First-principles data

vdW-DF-cx run on GeSi2O6 (space group C222), -0.8% uniaxial strain along [001] finished: strain energy = 0.177 meV/atom, stress along the uniaxial loading direction (positive for tension) = -0.476 GPa
MACE-MPA-0 (machine-learned potential) run on InGa2AlO6 (space group No. 146), ε_biax = +0.75% in the (0001) plane finished: strain energy = 1.513 meV/atom, average in-plane stress (σxx + σyy)/2 (tensile > 0) = 3.039 GPa
GFN1-xTB (tight binding) run on Co4GeSi3 (space group R3), +0.5% biaxial strain in the (0001) plane finished: strain energy = 0.493 meV/atom, average in-plane stress (σxx + σyy)/2 (tensile > 0) = 1.303 GPa
GGA-PBEsol run on InGaO3 (space group No. 161), ε_biax = -1.6% in the (11-20) plane finished: strain energy = 5.390 meV/atom, average in-plane stress (σxx + σyy)/2 (tensile > 0) = -4.753 GPa
Stillinger-Weber (force field) run on Cd2ZnS2Se (space group No. 156), [0001]–[1-100] shear strain: +4.5% finished: strain energy = 5.296 meV/atom, tangential stress = 1.559 GPa
GGA-PBEsol run on Si2CN4 (space group Aea2), +2.4% biaxial strain in the (001) plane, other dimensions held (remark: doubtful) finished: strain energy = 19.66 meV/atom
EAM (force field) run on CoCuAl5 (space group Cm), +1% biaxial strain in the (010) plane, other dimensions held finished: strain energy = 2.016 meV/atom, average in-plane stress (σxx + σyy)/2 (tensile > 0) = 2.088 GPa
PET-OMat-S (machine-learned potential) run on MgLa2Ge2 (space group No. 127), ε_[110] = -3%, uniaxial finished: strain energy = 5.949 meV/atom, stress along the uniaxial loading direction (positive for tension) = -2.430 GPa
PBE+D3(BJ) run on 3R-WS2, ε_biax = -4.5% in the (0001) plane finished: strain energy = 73.68 meV/atom, average in-plane stress (σxx + σyy)/2 (tensile > 0) = -16.11 GPa
PET-OMat-S (machine-learned potential) run on TaSiC2 (space group No. 156), ε_biax = -1.5% in the (0001) plane finished: strain energy = 6.680 meV/atom, average in-plane stress (σxx + σyy)/2 (tensile > 0) = -6.077 GPa
GGA-PBEsol run on ordered In0.5Ga0.5Sb (space group No. 8), ε_biax = -1.2% in the (100) plane finished: strain energy = 3.033 meV/atom, average in-plane stress (σxx + σyy)/2 (tensile > 0) = -1.262 GPa
PET-OMat-S (machine-learned potential) run on CuInPI (space group No. 24), ε_biax = -1.5% in the (100) plane finished: strain energy = 1.813 meV/atom, average in-plane stress (σxx + σyy)/2 (tensile > 0) = -0.704 GPa